1. Au<sub>3</sub>Ag<sub>2</sub>CuIn<sub>2</sub>(010) in No. 8, slab thickness = 7.5 Å: DFT-PBEsol workfunction 4.39 eV
2. NaICl<sub>2</sub>(10-10) in No. 194, slab thickness = 15.2 Å: MS0 (remark: doubtful: it includes the strain energy of another functional's geometry) E<sub>surf</sub> 0.09 J/m2
3. Ta<sub>2</sub>TiC<sub>3</sub> in No. 164, nitrogen dopant on a carbon site (N<sub>C</sub>) (site 4 of 4), 1 out of 24: DFT (r2SCAN) DOS within ~0.4 eV of E<sub>F</sub> 0.275 states/eV per atom
4. Rb2Ag2SeTe in P-6m2, Cu substituting for Ag (next to 3 Te), 1 in 8: hybrid DFT (HSE06) calculated maximum gap around the Fermi energy 0.810 eV, calculated ε(lowest unoccupied) − ε(highest occupied) 0.810 eV